First-principles data

According to r²SCANh, SrZnOTe (P6<sub>3</sub>mc) (under biaxial strain of +1.5% in the (10-10) plane, other dimensions fixed) has a computed energy gap of 2.85 eV.
According to LDA, silicon ditelluride (SiTe<sub>2</sub>) (Ibam) (pressurized to 6 GPa) has a min. optical phonon freq. at Γ (imag. as negative) of 39.17 1/cm.
According to r²SCAN, rhodium monophosphide (RhP) (Pnma) (constrained to the CoP lattice) has an electronic density of states near the Fermi level (within about 0.2 eV) of 0.276 states/eV per atom.
According to PET-MAD-S 1.6+D3(BJ) (machine-learned potential), In6AsP3Sb2 (P1) (remark: without LO-TO splitting) has a highest optical phonon frequency at Γ of 319 1/cm.
At the r²SCAN level, ordered MgS<sub>0.2</sub>Se<sub>0.8</sub> (Immm) (remark: doubtful) shows a m<sub>e</sub>* of 0.31 mₑ.
According to HSE06, ordered Sn<sub>0.25</sub>Si<sub>0.375</sub>Ge<sub>0.375</sub> (Pm) has an empirical Vickers hardness estimate of 7.559 GPa, a polycrystalline longitudinal sound velocity of 5.481 km s⁻¹, a transverse elastic wave velocity in the polycrystal of 3.304 km s⁻¹ and a Debye temperature (elastic) of 374.9 K.
At the PET-MAD-S 1.6 (machine-learned potential) level, SrMg2H6 (P-31m) (-2.25% biaxial strain in the (11-20) plane, other dimensions held) shows a min. optical phonon freq. at Γ (imag. as negative) of -38.91 1/cm.
According to HSE06+D3, CH4 (C2/c) has a shortest H–neighbor distance in the first coordination shell of 1.088 angstrom and a first-shell H bond distance (max.) of 1.089 angstrom.